## Al2CdIr21 [Immm]
r²SCAN results
density: 20.35 g/cm3
avg. NN distance rNN: 2.672 Å
cell parameter a: 5.455 Å
b-axis lattice constant: 7.690 Å
c: 16.35 Å
average nearest-neighbor distance around Cd (CN = 12): 2.783 Å

## La3IrO7 [Cmcm]
BLYP results
calculated band-gap energy: 0.0 eV

## (101) AuIr2Si2 surface [I4/mmm], 3.5 Å film
GGA-PBEsol results
γ_surf: 1.9 J/m²

## (100) CaIrP surface [I41md], 8.3 Å film
GGA-PBEsol results
γ_surf: 1.2 J/m²